Simulation summary

Ga$_{2}$GeTe (I-42d) by HSE06+D3 -> volume per atom 26 Å³/atom